Calculated properties

compound & space group & system & theory & remark & result \\
\hline
pristine Mo(110) & - & band of the symmetric N-C stretch of CH3 bonded to N (one mode per cell) at the reacting site before the step NMe2* → MeN=CH2* + H* (earlier: NMe2 is adsorbed alone), lateral cell size 1.1 nm² & rev-vdW-DF2 & not checked against measurements & surface-normal component of the infrared intensity per cell 7.8 km/mol \\
α-quartz silicon(IV) oxide & - & V_O-Mg_Si associate, μ_tot(q = 0) = 0 μB, μ_tot(q = -1) = 1 μB, q = 0 in a metastable atomic configuration & r2SCAN + one-dimensional multiphonon theory with HSE06 coupling & it has rearranged away from the named sites; the carrier changes its orbital on the way; one vibration describes it poorly; from an extrapolated curve; near or past the s-wave limit, so it only shows fast capture; depends on where the coupling is taken; such values missed their lab check badly, and real capture can be far faster & electron trapping cross-section at 300 K, direct multiphonon mechanism, trap charge 0 before capture 9.5e-14 cm² \\
(2×1) Si0.5Ge0.5(100) with one hydrogen atom chemisorbed on each atom of the surface dimers & - & etch step (*Ge)2GeH2 → the surface without it + GeH2(g) (GeH2 leaving; once the site has reacted with 1 H2), periodic slab with a lateral area of 1.22 nm² & HSE06-D3(BJ)//r2SCAN+rVV10 with a ωB97M-V cluster correction & r2SCAN+rVV10 missed its lab check on desorption; one random arrangement of the alloy & ΔE_rxn (to separated products) 4.15 eV \\
a-InGaZnO (In:Ga:Zn = 2:1:1) & - & Zn atom (with a share of the trapped electrons; neighbours O at 1.94, 1.95 and 2.20 Å; nearest metal In at 2.61 Å; 4.12 Å from the defect) at interstitial H (charge -1; as a hydroxyl; nearest metals Ga at 2.4 Å, In at 2.5 Å, Ga at 2.7 Å, Zn at 2.7 Å and In at 2.7 Å) & HSE06 ΔSCF on r2SCAN geometries & not checked against measurements; a learned potential made the glass; metals trap two of the electrons, and in HSE06 such forms are almost never as stable as charge +1; includes a lasting rearrangement of the glass; without the cell's charged background, about 0.2 eV higher per unit of positive charge & Zn 2p core-level binding energy shift relative to the Zn average in the defect-free film 0.11 eV \\
Al2O3-covered, gallium-terminated GaSb(001) & - & mean line of the regular Ga atoms inside the GaSb in a stack & HSE06 ΔSCF & one small model of the interface & ΔEB(Ga 2p) relative to GaCl3(g) (solid from E_VBM of GaSb, gas from E_vac) -9.34 eV \\
CF4 on the pristine bixbyite Y2O3 (111) surface & - & associative (non-dissociative) adsorption at 0.52 nm⁻² & ωB97M-V//r2SCAN+rVV10 & not checked against measurements & adsorption energy (negative if bound) -0.40 eV \\
initially clean Si(100)-p(2×2) buckled-dimer surface with F at a coverage of 13.5 × 10¹⁴ cm⁻² & - & one impact of a neutral 15 eV Ar atom, incident along the surface normal, impact point 0.1 Å from the centre of the widest gap among the topmost atoms, path 1.44 Å from F at 0.5 Å below the top and 0.89 Å from Si at 3.5 Å below the top, substrate at 0 K, depths relative to the highest host atom, positive downward & r2SCAN molecular dynamics & one trajectory, not a mean & potential energy gain after 289.8 fs 5.85 eV; potential energy gain after 331.8 fs 6.20 eV \\
amorphous In-Ga-Zn oxide (In:Ga:Zn = 1:1:4) & - & Zn atom (bonded to 4 O; 3.63 Å from the defect) at interstitial H (charge -1; as a hydroxyl; nearest metals Zn at 2.5 Å, Zn at 2.5 Å, Zn at 2.5 Å, Zn at 2.8 Å and Ga at 3.2 Å) & LAK on r2SCAN geometries & such values missed their lab check; a learned potential made the glass; it may ionize in a larger cell; metals trap two of the electrons, and in HSE06 such forms are almost never as stable as charge +1; the sign means little, as η is near 1 & zinc-67 quadrupolar coupling C_Q 13.9 MHz \\
the gas-phase protolysis Cu(iPr-amd) + CH3CH(CH3)OH → Cu(CH3CH(CH3)O) + HiPr-amd & - & HiPr-amd: N,N'-diisopropylacetamidine, iPr-amd: N,N'-diisopropylacetamidinate & PBE0-D3(BJ)//ωB97X-D3(BJ) & the same calculation in ωB97M-V missed its lab check on transition metals' reaction enthalpies & ΔH_rxn at 298 K 49.7 kJ mol⁻¹ \\
amorphous-phase HfF4 & - & reaction Hf(Me2amd)3* + F* → Hf vacancy + HfF(Me2amd)3(g) (Me2amd = N,N'-dimethylacetamidinate) at a top Hf atom (originally bonded to 6 F), lateral cell area of 1.39 nm² & HSE06-D3(BJ)//r2SCAN+rVV10 & not checked against measurements; a state may be metastable; one site of one small amorphous model & energy required for desorption of the etch product 2.90 eV \\
ordered Ga0.25Al0.75P & P-43m, no. 215 & K_i defect, atomically ordered alloy, each species in equilibrium with its pure elemental phase & HSE & a lower state may be missing; not checked against measurements & defect formation energy E^f for a mid-gap Fermi level 3.54 eV; q minimizing the formation energy E_f(q) at EF = Eg/2 above the VBM 1 e; E_f(q = +1, EF = E_VBM) 2.39 eV \\
a-InGaZnO (In:Ga:Zn = 1:1:2) & - & Ga atom (bonded to 4 O; 3.07 Å from the defect) at an O vacancy with one H 2.1 Å away (charge -1; as H on metal; the missing O was bonded to 2 Ga and 1 Zn; the metals nearest to the vacant site are Ga at 1.4 Å, Ga at 1.4 Å, Zn at 2.1 Å, In at 3.1 Å and Zn at 3.1 Å) & r²SCAN & not checked against measurements; a learned potential made the glass; metals trap two of the electrons, and in HSE06 such forms are almost never as stable as charge +1; without the cell's charged background, about 0.2 eV higher per unit of positive charge; with the core hole its sign may differ & initial-state gallium 1s core-electron binding energy minus its mean value in the film without defects 0.09 eV; initial-state ΔBE(Ga 1s) vs. the same atom without the defect 0.19 eV \\
gas-phase protolysis NbH3Cp2 + HCl → NbH3CpCl + CpH & - & - & PW6B95-D3(BJ) on a saddle from the learned potential OrbMol-v2 & not checked against measurements; DFT didn't confirm this saddle & singlet transition-state energy without ZPE relative to the free reactants 161.2 kJ mol⁻¹ \\
amorphous Ga-Zn oxide (Ga:Zn = 5:1) & - & Ga atom (bonded to 6 O at 1.88 to 2.29 Å), defect-free, quenched sample 7 & LAK on r2SCAN geometries & such values missed their lab check; a learned potential made the glass & gallium-71 quadrupolar coupling C_Q 28.5 MHz \\
intermediate formed when Rh(CH3)3F3 undergoes gas-phase ligand exchange with Al(CH3)3 to yield Rh(CH3)4F2 and Al(CH3)2F & - & doublet, whose only reacting bonds are the old Rh-F and the new Al-F & PW6B95-D3(BJ)//ωB97X-D3(BJ) & not checked against measurements; a species has a lower, rearranged form & H − H(separated reactants) at 298 K -324.7 kJ mol⁻¹ \\
CdTe (cadmium(II) telluride) & - & F_Te defect, charge -1, C2v symmetry, local vibrational mode: the 2nd highest of 2 & HSE06 at r2SCAN's lattice & may lie within the host's longitudinal optical band & harmonic vibrational frequency (64-site supercell, single k-point) 164 cm-1 \\
interstitial B atom near the interface of a Si4O5N2 layer on Si(001) & - & 0.5 Å into the amorphous Si4O5N2 from interface 2, bonded to 1 O + 2 Si at charge +1, bonded to 1 N + 1 O + 1 Si at charge -1 & HISS & one site in one model; shallow levels aren't counted; includes a wider rearrangement of the stack; its depth differs with its charge & preferred charge state for a Fermi level at the Si valence-band edge 1 e; stable charge q with the Fermi energy at the bottom of the Si conduction band -1 e \\
N_O near the a-SiO2/a-InGaZnO4 interface & - & 3.0 Å into the a-InGaZnO4 from interface 1 & TASK & one site in one model; a metastable level in HSE06; the glass itself may hold the carrier; includes a wider rearrangement of the stack; its depth differs with its charge; the same calculation in HSE06 missed its lab check & defect level (+2/+1) above EV of a-InGaZnO4 0.44 eV \\
a-InGaZnO (In:Ga:Zn = 1:4:1) & - & O atom (neighbours Ga at 1.80 Å (which has 4 O), Ga at 2.04 Å (5 O), In at 2.14 Å (6 O)), non-defective cell, melt-quench realization 1, spectrum broadened by 1 eV, photon energies calibrated using the experimental ZnO peak & r2SCAN with half a core hole & such values missed their lab check; a learned potential made the glass & O K-edge XANES onset energy at σ = 0.25 Mb 531.83 eV; absorption-weighted mean photon energy ⟨E⟩ at the O K edge from 528 to 548 eV 538.90 eV; oxygen K-edge absorption peak energy (1st of 4 peaks) 534.9 eV; photon energy of O K-edge absorption peak 2 of 4 538.2 eV; O K-edge XAS peak energy E_peak (3rd of 4) 539.7 eV; oxygen K-edge absorption peak energy (4th of 4 peaks) 544.8 eV \\
AlH(CH3)(ads) on (Al,Sc)-terminated Al3Sc(111) (Sc precoverage = 10.3 atoms/nm²) & - & simulation cell of 1.16 nm² in the surface plane & RPBE//rev-vdW-DF2 & the same calculation in rev-vdW-DF2 missed its lab check on clean surfaces; an adsorbed state may be short-lived & formation energy using bulk aluminum and the gas-phase CH4 molecule as references -0.25 eV \\
formation of [Cr(H3SiO4)2(H2O)4]⁺ from [Cr(H3SiO4)(H2O)5]²⁺ and H3SiO4⁻ with release of H2O in aqueous solution & - & ligand, in any protonation state: silicate & LC-ωPBE-D3(BJ)/SMD//B3LYP-D4 with no outer waters & the same calculation in ωB97M-V/SMD missed its lab check; the method's mean absolute error on like measurements is 10.4 log units & log10 of the association constant at 25 °C 18.7 \\
amorphous phase of In2O3 & - & reaction In-O + NH3 → In-NH2 + H-O of one molecule with one In-O bond, at one 2.24 Å bond picked as typical, with the attacked In bonded to 6 O, and the leaving O to 4 In at angles of 99°, 100° and 103° to the bond, with the molecule beside it, before it reacts & r2SCAN+rVV10 & a learned potential made the glass; other bonds change too & interatomic distance from the attacked In center to the leaving-group O 2.13 Å; In–N distance (attacked atom to the molecule's N) 2.93 Å; distance between the attacking molecule's nitrogen and the transferring hydrogen 1.07 Å; leaving O–transferred H separation 2.81 Å \\
the reaction Al(CH2CHCH2)Cl2* → AlCl2* + CH2CHCH2* on Al-terminated Ni2Al3(10-11) & - & - & r2SCAN+rVV10//rev-vdW-DF2 & the same calculation in rev-vdW-DF2 missed its lab check & reaction barrier measured from the adsorbed reactant 0.52 eV; ETS relative to the gas-phase reactant -2.39 eV \\
a free-standing (011) film of 5 cation layers cut from polar orthorhombic (Pmn21) HfO2 & - & indexed on a 3.4 × 5.1 × 3.8 Å cell, with 2 × (O replaced by NH) on each face per 43 Å² cell & one-shot HSE06 on r2SCAN+rVV10 orbitals and geometries & not checked against measurements; includes the effect of the field from its faces' net charge; it may have no barrier to the lower form; rough, as the bare film leaves this phase; only metastable & substitution energy relative to the clean slab, per O replaced by NH, with NH3 as reactant and H2O as by-product (negative if exothermic) 2.023 eV \\
gaseous Mo(OSiH3)Cl4 & - & - & ωB97M-V//ωB97X-D3(BJ) & - & spin multiplicity M of the ground electronic state 2 \\
V_O near the a-Y2O3/a-SiO2 interface & - & 1.3 Å into the amorphous Y2O3 from interface 1, total charge 0, reaction: among the atoms of the O vacancy + H2, a step that breaks Y-O, Y-H, Y-O and Y-H and forms Y-H, Y-O, Y-H and Y-H & r2SCAN + harmonic transition-state theory & one path at one site in one model; a more direct path may be much lower; an end point may not be fully relaxed; more than one step, with one saddle converged; the path dips below its end; only H's modes are counted, with one too many at the saddle; no tunnelling; not checked against measurements & deuterium kinetic isotope effect (kH/kD) for the backward reaction at 125 °C 1.3; deuterium kinetic isotope effect (kH/kD) for the backward reaction at 400 °C 1.1 \\
periodic bulk crystal of PbF2 & Fm-3m & etch reaction PbF2(s) + 2 HCl(g) → PbCl2(g) + 2 HF(g) & HSE06-D3(BJ)//r2SCAN+rVV10 & only r2SCAN+rVV10 has a lab check's verdict & overall ΔE per removed atom 1.45 eV \\
ordered Hf0.5Zr0.5O2 & Pc, no. 7 & N_O-Ga_Hf associate, polar orthorhombic phase, Hf and Zr in alternate (001) planes, charge +3, spin 1/2, on the O site with 1 Hf and 2 Zr at a mean 2.11 Å, about C1 symmetry, nucleus: Ga with 4 O at 1.84 to 1.97 Å and 1 N at 1.93 Å, part of the defect, 1.93 Å from the atom with the most spin & DD-PBE0 on HSE06 geometries & - & e²qQ/h for ⁶⁹Ga -32.9 MHz; ∫(ρ↑ − ρ↓) dV over the atom's Voronoi cell 0.024 electrons \\
the reaction Zr(CH3)Cp2* → Zr(CH3)(Cp)* + (Cp)* on Al-terminated D023-ZrAl3(110) & - & - & harmonic transition-state theory on optB88-vdW//rev-vdW-DF2 & the same calculation in rev-vdW-DF2 missed its lab check on barriers; the barrier may be far too high, as the path may not begin at the reactant's lowest pose & log10 kf(200 °C) in s⁻¹ 4.5; log10 kf(300 °C) in s⁻¹ 6.0; log10 kf(400 °C) in s⁻¹ 7.1; 300 °C reverse rate constant per site at unit coverages, log10(k/s⁻¹) 2.6 \\
surface-bound atomic silicon on platinum (111) & - & 2.1 Si atoms per nm², energetically preferred site & rev-vdW-DF2 & - & largest atomic displacement in the host lattice 0.11 Å; energy cost of distorting the host lattice 0.11 eV \\
IrAl & Pm-3m & Bi on Al's site & optB86b-vdW on r2SCAN geometries & not checked against measurements & solution energy of Bi relative to bulk Bi and bulk Al 6.26 eV \\
Ga2O3 (amorphous) & - & O atom (bonded to 3 Ga at 1.85 to 2.21 Å), defect-free, melt-quenched sample 5 & r2SCAN with semicore states & such values missed their lab check; a learned potential made the glass & ¹⁷O QCC (C_Q) 6.82 MHz \\